Computed values

Formula, Space group, System, Method, Remark, Result
Ga2AlAsTe3, Cm, -, DFT (r2SCAN), -, volume 28.9 Å³ per atom
ThAu2In, -, "(110) film, about 12 Å thick, with Pd for the outermost Au", BEEF-vdW, -, vacuum work function 3.53 eV
Hf1 Pt1 Te8 Zr2, P3m1, "neutral Zr vacancy (site 2 of 2), 36-atom host supercell, chemical potentials taken from the elemental phases", SOGGA, doubtful: it includes the strain energy of another functional's geometry, E_f 4.80 eV
ordered PtSe0.75S0.25, Pm-3m, -, DFT (r2SCAN), -, computed E_gap 0.00 eV
Hg3 S2 Se1(0 1 0) surface, Cmc2_1, film 10.9 angstroms in thickness, hybrid DFT (HSE06), -, "computed direct gap Eg,dir 1.261 eV"
Mn1 Pt1 Se4, C2/m, "2D slab, 1L", DFT (r2SCAN), not the ground state; doubtful: it includes the strain energy of another functional's geometry, ΔHf -0.53 eV per atom
Ag1 Cs2 Nb1 S4(0 1 0) surface, Fddd, film 10.6 angstroms in thickness, hybrid DFT (HSE06), -, γ_surf 0.20 J/m^2
Ga1 Se2 Tl1(1 0 0) surface, I4/mcm, film 15.9 angstroms in thickness, hybrid DFT (HSE06), -, EA 4.97 eV
Ag1 Ga1 Mg2 Se4, I-42m, "substitutional Pt impurity at the Ag site, 1/8 substitution", DFT (r2SCAN), -, cell spin magnetic moment 1 μB; largest single-site spin moment (m_max) 0.523 μB
As1 Sn1 Te3, R3m, "2D slab, 1L", r2SCAN+rVV10+SOC, -, computed E_gap 0.00 eV
Cl6 Li2 Rb1 Y1(11-20) surface, R-3, film 6.5 angstroms in thickness, r2SCAN+rVV10, -, VBM depth below vacuum 7.32 eV
As1 Li1 Sn1(10-11) surface, R-3m, film 7.2 angstroms in thickness, DFT (PBEsol), -, EA 3.35 eV
La3AgAl3Ge2, P-62m, "(10-10) surface, 18.9 Å film", r2SCAN+SOC, -, density of states within about 0.2 eV of the Fermi energy 0.434 states/eV per atom
Ta1 Zn7, Fm-3m, "substitutional Al impurity at the Zn site (next to 12 Zn), 1/28 substitution", DFT (r2SCAN), -, lattice parameter a 7.796 Å; average distance from the dopant site to its 12 nearest neighbors 2.776 Å; relative change in volume per atom 0.113 %
Cu3 O2 S3 Sr2, Imm2, -, DFT (r2SCAN), -, ΔHf -1.17 eV per atom
As2 Ga1 In5 P4, P-4m2, "neutral In vacancy (next to 4 As), 24-atom host supercell, chemical potentials taken from the elemental phases", hybrid DFT (HSE06), doubtful: it includes the strain energy of another functional's geometry, E_f 4.32 eV